Calculations on NbMo (Cmmm, no. 65) ((100) in-plane biaxial strain of +3%) with TPSS yield a density of states within about 0.2 eV of the Fermi level of 0.728 states/eV per atom and a mean Fermi velocity of 6.624 10⁵ m/s.
With RPBE, we obtain for CdHgBeTe₃ (P3m1, no. 156) (+1.5% axial strain in the [1-100] direction) a hole mass (harmonic mean over directions) of 0.159 m_e.
With PET-OMAD-S+D3(BJ) (machine-learned potential), we obtain for PZT 50/50 (Pb₂ZrTiO₆) (P4mm, no. 99) (-0.75% axial strain in the [100] direction) an energy relative to the unstrained cell of 0.423 meV/atom and a uniaxial stress, positive in tension of -1.335 GPa.
When unstrained PbTiO3 (perovskite, P4mm) is measured, the static permittivity is 200 (approximate value). Calculations on tetragonal perovskite lead titanate (+0.8% axial strain in the [001] direction) with GGA-PBE yield a static dielectric constant of 32.0.
Calculations on FeCu₂ (Fm-3m, no. 225) with GGA-PBEsol yield a density of states within about 0.2 eV of the Fermi level of 0.884 states/eV per atom, a spin polarisation near the Fermi level of -62.03 % and a largest spin moment on one atom of 2.649 μB.
Calculations on Pb2HfRuO6 (Fm-3m) with GGA-PBEsol yield a lattice constant a of 8.023 Å, a density of 10.16 g/cm³, a mean distance to the nearest neighbour of 2.146 Å, a shortest distance from Ru to its first shell of neighbours of 1.962 Å and a longest distance from Ru to its first shell of neighbours of 1.962 Å.
Calculations on Co9Ag (Amm2) with r2SCAN+rVV10 yield a computed band gap of 0.00 eV.
With r²SCAN, we obtain for Ni₃Cu₃Sn₂ (R-3m, no. 166) (remark: doubtful: it includes the strain energy of another functional's geometry) a formation energy of -0.01 eV/atom.
Calculations on Ni₆GaAl (P4/mmm, no. 123) ((001) in-plane biaxial strain of -3%) with GGA-PBEsol yield a lattice constant a of 3.417 Å, a lattice constant c of 7.315 Å, a density of 8.725 g/cm³, a mean distance to the nearest neighbour of 2.416 Å, a shortest distance from Ga to its first shell of neighbours of 2.416 Å and a longest distance from Ga to its first shell of neighbours of 2.509 Å.
Calculations on FeCoO₂ (P3m1, no. 156) (+0.75% axial strain in the [0001] direction) with MACE-MPA-0 (machine-learned potential) yield an energy relative to the unstrained cell of 0.412 meV/atom and a uniaxial stress, positive in tension of 1.678 GPa.
With rigid-ion Morse (force field), we obtain for Zn₂SnSiO₆ (P2₁/c, no. 14) a lowest optical phonon at the zone centre (negative if imaginary) of 68.42 cm⁻¹.
In experiments on Mg0.5Zn0.5O (alloy), the band gap is 4.5 eV (film). With HSE06@PBE, we obtain for MgZnO₂ (Pmn2₁, no. 31) ((001) in-plane biaxial strain of +1%) a computed band gap of 3.50 eV.
Calculations on CdZrN₂ (R-3m, no. 166) with revTPSS yield an electron effective mass of 0.82 m_e.
Calculations on Ti₂IrPtSi₄ (Pm, no. 6) (applied [010]–[100] shear of +1.5%) with vdW-DF-C09 yield a density of states within about 0.2 eV of the Fermi level of 0.443 states/eV per atom.
Calculations on gallium arsenide (GaAs) ((001) in-plane biaxial strain of +1%) with GGA-PBE yield an energy relative to the unstrained cell of 1.494 meV/atom and a mean in-plane stress, positive in tension of 0.977 GPa.
With GGA-PBEsol, we obtain for perovskite Ti₃AlC a formation energy of -0.64 eV/atom.